formula  symmetry  system  theory  remark  quadrupole interaction constant eQV_zz/h for zirconium-91 [MHz]  net spin within the atom's Voronoi cell [electrons]
monoclinic ZrO2  P21/c  Ga on Zr's site next to Ge on Zr's site, charge 0, spin 1/2, about C1 symmetry, nucleus: Zr with 7 O at 2.04 to 2.37 Å, 4.83 Å from the atom with the most spin  PBEsol on HSE06 geometries  a lower, rearranged state exists  -33.2  0.000
ordered Hf$_{0.5}$Zr$_{0.5}$O$_2$  No. 7  substitutional C impurity at the O site complexed with a substitutional Al impurity at the Zr site (CO–AlZr), polar orthorhombic phase, Hf and Zr in alternate (001) planes, charge 0, spin 1/2, on the O site with 1 Hf and 2 Zr at a mean 2.11 Å, about C1 symmetry, nucleus: Zr with 7 O at 2.11 to 2.29 Å, 3.09 Å from the atom with the most spin  r²SCAN on HSE06 geometries  -  15.2  0.010